Calculated properties

| compound | symmetry | case | functional | remark | result |
|---|---|---|---|---|---|
| Ti6IrCu | Pm-3 | - | WC | doubtful: it includes the strain energy of another functional's geometry | E_form -0.33 eV/atom |
| MoWNb2S8 | P-6m2, hexagonal | uniaxial strain ε = -0.5% along [11-20] | rev-vdW-DF2 | - | average Poisson strain 0.098 % |